At the DFT-HSE06 level, cubic Cs2RbPF6 (Fm-3m, No. 225) (same cell size and shape as Cs2RbAsF6) (remark: without LO-TO splitting) shows an ω_max(Γ) of 463 cm^-1.
According to DFT-PBEsol, monoclinic NaLi3H4Se4 (C2, No. 5) has a static dielectric constant ε0 of 5.7.
According to DFT-r2SCAN, trigonal Be2Hg4Se5Te (P3m1, No. 156) has a calculated electronic band gap of 0.00 eV.
At the DFT-r2SCAN level, β-MoGe2 (I4/mmm, No. 139) (shear strain of +3% between the [001] and [100] directions) shows a ⟨dNN⟩ of 2.656 Å, a minimum distance from Ge to its nearest neighbors of 2.649 Å and a longest Ge–neighbour distance in the first coordination sphere of 2.786 Å.
At the HISS level, rhombohedral Cd3HgS2Se2 (R3m, No. 160) shows a minimum optical phonon frequency ω_min at the Γ point (imaginary modes negative) of 25.57 cm^-1.
At the MACE-MPA-0+D3(BJ) (machine-learned potential) level, rhombohedral Sb4Se3 (R-3m, No. 166) shows a minimum optical phonon frequency ω_min at the Γ point (imaginary modes negative) of 42.36 cm^-1.
At the PET-OMat-S (machine-learned potential) level, Ca2LaS3 (P-3m1) shows an enthalpy of formation of -2.13 eV per atom.
At the DFT-r2SCAN level, Ba4Sb2O (I4mm) shows a calculated electronic band gap of 0.98 eV.
According to DFT-PBEsol, hexagonal ScZrNi4Ga2 (P-6m2, No. 187) has an atomic volume of 14.1 Å³ per atom.
At the MACE-MPA-0 (machine-learned potential) level, cubic Ti2TaCd (Fm-3m, No. 225) shows an enthalpy of formation of 0.12 eV per atom.
At the DD-r²SCANH level, MgZn5Se6 (P3m1) shows a calculated electronic band gap of 3.02 eV.
At the DFT-r2SCAN level, tetragonal WGe2 (I4/mmm, No. 139) shows an atomic volume of 15.1 Å³ per atom.